DFT results

Ga$_{6}$NAs$_{4}$Sb in Cm, monoclinic, neutral Ga self-interstitial (Ga$_{\mathrm{i}}$), 36-atom supercell / r²SCAN / largest shift of a host atom: 1.204 Å
SrPtNiGa2 in P4/nmm, neutral Sr interstitial, 30-atom cell / r²SCAN / largest shift of a host atom: 2.339 Å
In3Al2N3As2 in Cm, neutral F interstitial, 30-atom cell / r²SCAN / largest shift of a host atom: 0.265 Å
Na$_{3}$Ca$_{2}$TaO$_{6}$ in Fddd, orthorhombic, neutral Cu in an interstitial position (Cu$_{\mathrm{i}}$), 24-atom supercell / r²SCAN / largest shift of a host atom: 0.824 Å